First-principles data

monoclinic HfO2 (P21/c), Co on Hf's site, net spin 5 μB at charge 0 and 4 μB at charge -1
functional: HISS
remark: the same atoms are lower as another defect; such values missed their lab check
vertical emission energy if radiative (electron capture at charge 0): 3.72 eV
vertical photoionization energy (electron release from charge -1): 6.57 eV